| formula | symmetry | case | method | remark | result | observed |
|---|---|---|---|---|---|---|
| Fe3Ni | #71 | pressure: 4 GPa | DFT (r2SCAN) | - | near-Fermi-level density of states (DOS, window half-width ≈ 0.2 eV) 0.711 states/eV per atom; ⟨vF⟩ 3.629 10⁵ m/s; spin polarization ratio near the Fermi energy -62.72 %; largest local magnetic moment (spin contribution) 2.850 μB | - |
| Zr2AuNiCu2In2 | P-4m2 | - | DFT (r2SCAN) | - | near-Fermi-level density of states (DOS, window half-width ≈ 0.2 eV) 0.222 states/eV per atom; modulus of rigidity (Hill average) 50.51 GPa; Young's modulus (Voigt–Reuss–Hill average) 135.1 GPa; C11 220.1 GPa; C12 71.57 GPa; C13 122.5 GPa | - |
| PdAg2CuIn2 | P3m1 | - | optB86b-vdW | - | near-Fermi-level density of states (DOS, window half-width ≈ 0.2 eV) 0.264 states/eV per atom | - |
| Co5PdPt2 | #160 | lattice parameters set to Co5PdNi2 values | DFT (r2SCAN) | - | near-Fermi-level density of states (DOS, window half-width ≈ 0.2 eV) 0.833 states/eV per atom; spin polarization ratio near the Fermi energy -57.06 %; largest local magnetic moment (spin contribution) 1.996 μB | - |
| Ta2Ru4CoNi | #123 | - | DFT (r2SCAN) | - | near-Fermi-level density of states (DOS, window half-width ≈ 0.2 eV) 0.940 states/eV per atom | - |
| FeCoNi5 | #44 | lattice parameters set to FeNi5Pt values | DFT (r2SCAN) | - | near-Fermi-level density of states (DOS, window half-width ≈ 0.2 eV) 1.061 states/eV per atom; spin polarization ratio near the Fermi energy -72.15 %; largest local magnetic moment (spin contribution) 3.020 μB | - |
| ScTaNi4Ga2 | #187 | - | hybrid DFT (HSE06) | - | near-Fermi-level density of states (DOS, window half-width ≈ 0.2 eV) 0.479 states/eV per atom | - |
| HfMnCrO6 | #149 | - | SCAN+rVV10 | - | near-Fermi-level density of states (DOS, window half-width ≈ 0.2 eV) 0.358 states/eV per atom; spin polarization ratio near the Fermi energy 100 %; largest local magnetic moment (spin contribution) 2.720 μB | - |
| Sc5RhPd4 | #123 | - | DFT-PBEsol | - | near-Fermi-level density of states (DOS, window half-width ≈ 0.2 eV) 0.627 states/eV per atom | - |
| SrNi2Ga2 | #139 | - | hybrid DFT (HSE06) | doubtful: it relaxed to a cell whose proportions differ from the given one's by over 8% | near-Fermi-level density of states (DOS, window half-width ≈ 0.2 eV) 0.424 states/eV per atom | - |
| VPd4Si5 | P3m1 | - | DFT-PBEsol | - | near-Fermi-level density of states (DOS, window half-width ≈ 0.2 eV) 0.488 states/eV per atom | - |
| La2HfRh4Ge3 | P-4m2 | - | r2SCAN+rVV10 | - | near-Fermi-level density of states (DOS, window half-width ≈ 0.2 eV) 0.485 states/eV per atom | - |
| Ni7Cu2 | #162 | pressure: 12 GPa | hybrid DFT (HSE06) | doubtful: the cell isn't fully relaxed | near-Fermi-level density of states (DOS, window half-width ≈ 0.2 eV) 0.316 states/eV per atom; spin polarization ratio near the Fermi energy -27.96 %; largest local magnetic moment (spin contribution) 0.961 μB | - |
| Ti2NbCoSi4 | #47 | - | DFT (LDA) | - | near-Fermi-level density of states (DOS, window half-width ≈ 0.2 eV) 0.785 states/eV per atom | - |
| MoSi2-type Ti2Pd | - | [100], [001] shear strain component = +2.25% | DFT-PBEsol | - | near-Fermi-level density of states (DOS, window half-width ≈ 0.2 eV) 0.621 states/eV per atom; ⟨vF⟩ 4.231 10⁵ m/s; E(ε) − E(0) 2.186 meV atom⁻¹; stress in shear 2.067 GPa | - |
| MnNiSi4 | #123 | - | EV93 | - | near-Fermi-level density of states (DOS, window half-width ≈ 0.2 eV) 0.522 states/eV per atom | - |
| Co2Ag3Al3 | #123 | pressure: 2.5 GPa | DFT-PBEsol | - | near-Fermi-level density of states (DOS, window half-width ≈ 0.2 eV) 0.472 states/eV per atom; spin polarization ratio near the Fermi energy 3.68 %; largest local magnetic moment (spin contribution) 0.471 μB; magnetocrystalline anisotropy energy (positive for an easy axis) -0.003 meV atom⁻¹; MAE density (easy axis if positive) -0.036 MJ/m³; orbital moment m_orb of the most strongly magnetic element 0.023 μB | - |
| TaRhNi2 | #123 | - | DFT (LDA) | - | near-Fermi-level density of states (DOS, window half-width ≈ 0.2 eV) 0.337 states/eV per atom; ⟨vF⟩ 2.608 10⁵ m/s | - |
| In3PbBi | P21/m | - | MS0 | doubtful | near-Fermi-level density of states (DOS, window half-width ≈ 0.2 eV) 0.383 states/eV per atom | - |
| Pt2Au3 | R-3m | at 2 GPa | DFT-PBEsol | - | near-Fermi-level density of states (DOS, window half-width ≈ 0.2 eV) 0.447 states/eV per atom | - |
| Mn3Sn | #225 | -4.5% axial strain in the [001] direction | OFR2 | not the ground state | near-Fermi-level density of states (DOS, window half-width ≈ 0.2 eV) 0.822 states/eV per atom; ⟨vF⟩ 2.118 10⁵ m/s; spin polarization ratio near the Fermi energy 33.37 %; largest local magnetic moment (spin contribution) 3.009 μB | unstrained Mn3Sn (phase not stated): ordered moment 3 μB (for Mn, approximate, non-collinear 120 degree order) |
| SnMoS4 | #8 | - | SCAN+rVV10 | - | near-Fermi-level density of states (DOS, window half-width ≈ 0.2 eV) 0.294 states/eV per atom | - |
| AgBi2Sb | #10 | lattice parameters set to AgSn2Sb values | BEEF-vdW | - | near-Fermi-level density of states (DOS, window half-width ≈ 0.2 eV) 0.461 states/eV per atom; ⟨vF⟩ 7.724 10⁵ m/s | - |
| V3Cr3Ge2 | #155 | (0001) plane strained biaxially by +1.6%, remaining dimensions unchanged | OFR2 | - | near-Fermi-level density of states (DOS, window half-width ≈ 0.2 eV) 0.530 states/eV per atom | - |
| TlHgBr3 | #221 | - | DFT (LDA) | - | near-Fermi-level density of states (DOS, window half-width ≈ 0.2 eV) 0.166 states/eV per atom | - |
| Sr5La | P4/mmm | - | WC | - | near-Fermi-level density of states (DOS, window half-width ≈ 0.2 eV) 1.394 states/eV per atom | - |
| Co2AuSn | #123 | biaxially strained by -1% in the (100) plane | DFT (LDA) | - | near-Fermi-level density of states (DOS, window half-width ≈ 0.2 eV) 0.917 states/eV per atom; ⟨vF⟩ 1.971 10⁵ m/s; spin polarization ratio near the Fermi energy -53.26 %; largest local magnetic moment (spin contribution) 0.577 μB; E(ε) − E(0) 2.901 meV atom⁻¹; average in-plane stress (tensile positive) -3.352 GPa | - |
| TiP-type HfAs | #194 | - | WC | - | near-Fermi-level density of states (DOS, window half-width ≈ 0.2 eV) 0.287 states/eV per atom | - |
| Ta2V4FeIr | #6 | - | N12 | - | near-Fermi-level density of states (DOS, window half-width ≈ 0.2 eV) 0.748 states/eV per atom | - |
| Pt2Se3 | #166 | biaxially strained by -1% in the (0001) plane | rev-vdW-DF2 | - | near-Fermi-level density of states (DOS, window half-width ≈ 0.2 eV) 0.280 states/eV per atom; E(ε) − E(0) 2.251 meV atom⁻¹; average in-plane stress (tensile positive) -1.805 GPa | - |
| Zr2PtNi | #11 | - | mBEEF | - | near-Fermi-level density of states (DOS, window half-width ≈ 0.2 eV) 0.520 states/eV per atom | - |
| MnFe5GeGa | #38 | +1% axial strain in the [010] direction | DFT-PBEsol | - | near-Fermi-level density of states (DOS, window half-width ≈ 0.2 eV) 0.848 states/eV per atom; spin polarization ratio near the Fermi energy 13.36 %; largest local magnetic moment (spin contribution) 2.177 μB; E(ε) − E(0) 0.711 meV atom⁻¹; uniaxial stress (+ tensile, − compressive) 1.951 GPa | - |